| crystal | symmetry | case | method | remark | result |
|---|---|---|---|---|---|
| NiSi2 | Fm-3m, No. 225 | randomly distributed substitutional Ni on Si sites, 2.9 per 100 lattice sites, or 4% of the Si sites | r2SCAN on PBEsol geometries | - | electronic density of states at the Fermi energy, N(EF) 0.22 states/(eV atom) |
| Co | Fm-3m | free-standing 0.4 nm thick (111) film, 2 atomic layers | PBEsol | - | electronic density of states at the Fermi energy, N(EF) 0.697 states/(eV atom) |
| TiSi2 | Cmcm | randomly placed Si atoms on Ti sites, 3.0 per 100 lattice sites, or 9% of the Ti sites | PBEsol | many defects may have changed form on relaxing | electronic density of states at the Fermi energy, N(EF) 0.30 states/(eV atom) |
| Os | P63/mmc, No. 194 | free-standing wire, 1.53 nm across and running along [2-1-10],, 36 atoms per repeat | PBEsol on rescaled r2SCAN geometries | - | electronic density of states at the Fermi energy, N(EF) 1.14 states/(eV atom) |
| ZrAl3 | I4/mmm, No. 139 | randomly located aluminum vacancy defects (V_Al), D023 structure, 12.0 per 100 lattice sites, or 16% of the Al sites | LDA on PBEsol geometries | a cell changed shape, which a film might not allow; not fully relaxed | electronic density of states at the Fermi energy, N(EF) 0.49 states/(eV atom) |
| Au | Fm-3m, No. 225 | isolated 4.05 nm thick (111) slab, 17 atomic layers | r2SCAN | - | electronic density of states at the Fermi energy, N(EF) 0.276 states/(eV atom) |
| NiSi | Pnma, No. 62 | isolated 1.84 nm thick (010) slab, 11 atomic layers, with 3.5 H atoms/nm² adsorbed in an ordered layer on the top face | RPBE on rescaled r2SCAN geometries | - | N(EF) per atom of the conductor 0.351 states/(eV atom) |
| Ru | P63/mmc, No. 194 | H atoms dispersed at random in the lattice interstices, 12.0 per 100 lattice sites | LDA on PBEsol geometries | - | electronic density of states at the Fermi energy, N(EF) 0.75 states/(eV atom) |